First-principles data

Task: estimate the r2SCAN+rVV10 result for Ac2CuTcO6 [P21/c].
Answer: largest atomic moment 1.57 μB, magnetisation 0.00 T and lead of parallel spins over the best other order -133 meV per magnetic atom

Q: What does r²SCAN give for AcMnO3 [Pm-3m]?
A: The largest atomic moment is 3.39 μB, the magnetisation is 0.75 T and the size of the spin polarisation at Fermi level is 100 %.

Task: estimate the r²SCAN result for MnIr2B3 [P-62m].
Answer: largest atomic moment 0.96 μB, magnetisation 0.18 T, size of the spin polarisation at Fermi level 4 % and lead of parallel spins over the best other order 7 meV per magnetic atom

Q: What does GGA-PBE give for MnHg2 [P6/mmm]?
A: The largest atomic moment is 4.10 μB, the magnetisation is 0.00 T, the size of the spin polarisation at Fermi level is 0.0 % and the lead of parallel spins over the best other order is -39 meV per magnetic atom.